DFT results

Within r2SCAN, KNi2TeSe (Cmcm) is found to have a density of states N(E) averaged over approximately E$_F$ ± 0.4 eV of 0.850 states/eV per atom.

Within r2SCAN, the point defect Ir$_{Rh}$ (next to 4 Mg and 4 Y) in trigonal MgY$_2$Rh$_3$ (P-3m1, trigonal) (1-in-18 replacement) is found to have a density of states N(E) averaged over approximately E$_F$ ± 0.4 eV of 0.340 states/eV per atom.

cubic CaLaPdCu (F-43m, cubic) was studied in OFR2, where its density of states N(E) averaged over approximately E$_F$ ± 0.4 eV equals 0.644 states/eV per atom.

Within PBEsol, the point defect Sn$_{Ag}$ (site 1 of 2) in 4H hexagonal Ag (1-in-36 replacement) (remark: doubtful) is found to have a density of states N(E) averaged over approximately E$_F$ ± 0.4 eV of 0.257 states/eV per atom.

Within HSE06, the point defect Cd$_{Ge}$ in hexagonal Ni$_2$Ge (P6$_3$/mmc, hexagonal) (1-in-12 replacement) is found to have a density of states N(E) averaged over approximately E$_F$ ± 0.4 eV of 0.400 states/eV per atom.

Within LDA, orthorhombic Zr$_3$Fe$_2$Si$_3$ (Cmcm, orthorhombic) is found to have a density of states N(E) averaged over approximately E$_F$ ± 0.4 eV of 0.844 states/eV per atom.

The point defect v$_{N}^{0}$ (next to 3 Hf, 1 N and 3 V) in trigonal HfNb$_2$VN$_4$ (P3m1, trigonal) (32-atom host supercell) was studied in MS-PBEl, where its density of states N(E) averaged over approximately E$_F$ ± 0.4 eV equals 0.369 states/eV per atom.

The point defect W$_{Nb}$ (site 5 of 7) in trigonal HfNb$_7$C$_6$Si$_2$ (P3m1, trigonal) (dopant: W, 14.3%) was studied in MGGAC, where its density of states N(E) averaged over approximately E$_F$ ± 0.4 eV equals 0.352 states/eV per atom.

Within r2SCAN, Hf2MnFe3 (R-3m) is found to have a density of states N(E) averaged over approximately E$_F$ ± 0.4 eV of 0.501 states/eV per atom, an electron spin polarization in an energy window around E$_F$ of 9.83 % and a maximum atom-resolved spin moment of 2.770 μB.

Within rev-vdW-DF2, orthorhombic CuGeO$_3$ (Pmma, orthorhombic) is found to have a density of states N(E) averaged over approximately E$_F$ ± 0.4 eV of 0.216 states/eV per atom, an electron spin polarization in an energy window around E$_F$ of -39.27 % and a maximum atom-resolved spin moment of 0.584 μB.

Within rMS-RPBEl, hexagonal CaLaPt$_4$Sn$_2$ (P-6m2, hexagonal) is found to have a density of states N(E) averaged over approximately E$_F$ ± 0.4 eV of 0.491 states/eV per atom.

D022 VPd$_3$ was studied in MN15-L, where its density of states N(E) averaged over approximately E$_F$ ± 0.4 eV equals 0.843 states/eV per atom, its electron spin polarization in an energy window around E$_F$ equals 50.85 % and its maximum atom-resolved spin moment equals 2.237 μB.